DFT results

- Li6Er(BO3)3 (P21/c): r2SCAN meta-GGA G 45 GPa, modulus of elasticity 115 GPa
- rhombohedral Li₂TaNbO₆ (R3, #146): r2SCAN meta-GGA G 79 GPa, modulus of elasticity 196 GPa
- orthorhombic KYHgSe₃ (Cmcm, #63): r2SCAN+rVV10 G 16 GPa, modulus of elasticity 41 GPa
- hexagonal Mg₆GaGe₂ (P6̄2m, #189): r2SCAN meta-GGA G 29 GPa, modulus of elasticity 75 GPa